First-principles data

CHCC adsorbed on Co(0001) by rev-vdW-DF2 => net atoms-in-molecules (AIM) charge of the adsorbate -1.07 e, adsorbate-induced work function change, one adsorbate per 0.85 nm² -0.24 eV, highest harmonic wavenumber of the adsorbate 2987 cm⁻¹
CCCC adsorbed on the (111) facet of NiSi2 with Si as the terminating layer by rev-vdW-DF2 (remark: the surface itself rearranges) => net atoms-in-molecules (AIM) charge of the adsorbate -3.56 e, adsorbate-induced work function change, one adsorbate per 1.15 nm² 0.05 eV, highest harmonic wavenumber of the adsorbate 1448 cm⁻¹
GaCl3 adsorbed on the hydrogen-terminated Si0.5Ge0.5(100) surface with a (2×1) dimer reconstruction and a single H on each dimer atom, not dissociated, surface concentration 0.82E14 cm-2 by r2SCAN+rVV10 (remark: one random arrangement of the alloy; at best metastable, as a reacted form is lower in r2SCAN+rVV10) => net QTAIM charge of the adsorbate -0.17 e, vacuum energy level shift on adsorption 0.72 eV
SF6 on clean Ru(0001), not dissociated, surface concentration 0.99E14 cm-2 by r2SCAN+rVV10 (remark: at best metastable, as a reacted form is lower in r2SCAN+rVV10) => net QTAIM charge of the adsorbate -0.07 e, work function change upon adsorption -0.22 eV
HF adsorbed on fluorinated rutile SnO2(110) with 4.7 terminal and 4.7 bridging F per nm², not dissociated, surface concentration 0.78E14 cm-2 by r2SCAN+rVV10 => net QTAIM charge of the adsorbate -0.01 e, vacuum energy level shift on adsorption 0.01 eV
hexafluoroacetylacetone (enol) adsorbed on Ge(100)-(2×1), with one Cl on each dimer atom, coverage 0.78 per nm², intact by r2SCAN+rVV10 => net QTAIM charge of the adsorbate -0.02 e, vacuum energy level shift on adsorption -0.09 eV
SiH3N(CH3)2 adsorbed on Si-terminated CoSi2(111) precovered with 3.6 N(CH3)2 per nm², 1.12 nm² cell by rev-vdW-DF2 => net atoms-in-molecules (AIM) charge of the adsorbate -0.02 e, adsorption-induced work function change 0.22 eV, highest harmonic wavenumber of the adsorbate 2992 cm⁻¹
Si-terminated TiSi(210) slab with SiI3 adsorbed (bulk axes b < c < a) by rev-vdW-DF2 (remark: an adsorbate has partly split; some starts fell apart, so it may be short-lived) => net atoms-in-molecules (AIM) charge of the adsorbate -0.78 e, adsorbate-induced work function change, one adsorbate per 0.97 nm² 0.23 eV, highest harmonic wavenumber of the adsorbate 255 cm⁻¹